Relaxed structures from a DFT study of the reaction SiH4 → SiH3* + H* (dissociative adsorption) on bare Pt(111)

They can include metastable forms and reference structures, such as a clean host or a free molecule. Learned potentials proposed many of the starting structures, and made any amorphous part.

A slab (H4Pt64Si), relaxed in r2SCAN+rVV10 with the first 32 atoms held:
69
Lattice="11.1024 0 0 -5.5512 9.615 0 0 0 25" pbc="T T F"
Pt 0 1.602 6
Pt 2.776 1.602 6
Pt 5.551 1.602 6
Pt 8.327 1.602 6
Pt -1.388 4.006 6
Pt 1.388 4.006 6
Pt 4.163 4.006 6
Pt 6.939 4.006 6
Pt -2.776 6.41 6
Pt 0 6.41 6
Pt 2.776 6.41 6
Pt 5.551 6.41 6
Pt -4.163 8.814 6
Pt -1.388 8.814 6
Pt 1.388 8.814 6
Pt 4.163 8.814 6
Pt 1.388 0.801 8.266
Pt 4.163 0.801 8.266
Pt 6.939 0.801 8.266
Pt 9.715 0.801 8.266
Pt 0 3.205 8.266
Pt 2.776 3.205 8.266
Pt 5.551 3.205 8.266
Pt 8.327 3.205 8.266
Pt -1.388 5.609 8.266
Pt 1.388 5.609 8.266
Pt 4.163 5.609 8.266
Pt 6.939 5.609 8.266
Pt -2.776 8.012 8.266
Pt 0 8.012 8.266
Pt 2.776 8.012 8.266
Pt 5.551 8.012 8.266
Pt -0.003 0.004 10.505
Pt 8.328 0.003 10.503
Pt -1.39 2.416 10.527
Pt 1.386 2.403 10.51
Pt 4.165 2.403 10.504
Pt 6.94 2.414 10.515
Pt -2.763 4.8 10.549
Pt -0.013 4.8 10.528
Pt 2.771 4.808 10.503
Pt 5.561 4.808 10.522
Pt -1.398 7.203 10.516
Pt 1.384 7.207 10.504
Pt 4.175 7.204 10.512
Pt 6.943 7.201 10.524
Pt -2.775 9.612 10.504
Pt 0.001 9.613 10.503
Pt 0 1.59 12.795
Pt 2.778 1.6 12.789
Pt 5.55 1.594 12.787
Pt 8.327 1.587 12.792
Pt 1.398 4.011 12.792
Pt 4.143 3.99 12.782
Pt 6.936 3.961 12.832
Pt -2.74 6.431 12.839
Pt 0.012 6.413 12.791
Pt 2.773 6.411 12.789
Pt 5.512 6.431 12.835
Pt -4.16 8.837 12.784
Pt -1.382 8.815 12.787
Pt 1.388 8.812 12.787
Pt 4.159 8.813 12.789
Pt -1.36 3.988 12.93
H 6.923 5.629 13.679
Si -1.184 3.838 15.232
H -0.6 2.529 15.642
H 8.568 3.965 15.845
H -0.311 4.924 15.756
